Within MS0, tetragonal KGaTe2 [I-42d] is found to have an E_form of -0.72 eV per atom.
Within EV93, rhombohedral Mg2LuAu2Ga2 [R-3m] (with the lattice vectors of Mg2ScAu2Ga2) is found to have a density of electronic states g(E) within roughly 0.2 eV on either side of the Fermi level of 0.357 states/eV per atom.
cubic Ni2GeS4 [Fd-3m] ((001) in-plane biaxial strain of +1.5%) was studied in PET-OMat-S (machine-learned potential), where its strain energy equals 0.888 meV atom⁻¹ and its average in-plane stress (σxx + σyy)/2 (tensile > 0) equals 0.617 GPa.
Within HSE06, Pb2MgSn3S6 [C2/m] is found to have an absorption edge at α = 10 μm⁻¹ of 1.679 eV, an optical reflectance for 589 nm light of 45.88 %, a 589 nm refractive index of 4.964, an extinction coefficient at 589 nm of 1.057, a 193 nm refractive index of 1.113 and an extinction coefficient at 193 nm of 1.970.
triclinic C8H8OS2 [P-1] (under biaxial strain of +1.5% in the (001) plane, other dimensions fixed) was studied in LDA, where its CBM effective mass equals 5.30 m_e.
Within PBEsol, trigonal Ca2BiI [P3m1] is found to have a theoretical Eg of 1.44 eV.
tetragonal La2GaO2 [I4/mmm] was studied in MACE-MPA-0 (machine-learned potential), where its lowest zone-centre optic mode frequency (negative when imaginary) equals -47.58 1/cm.
tetragonal Mn2IrRu2PtAl2 [P-4m2] (with the lattice vectors of Mn2IrCo2PtAl2) was studied in LDA, where its density of electronic states g(E) within roughly 0.2 eV on either side of the Fermi level equals 0.634 states/eV per atom, its spin polarisation near the Fermi level equals 93.81 % and its max. atomic spin moment ms equals 3.113 μB.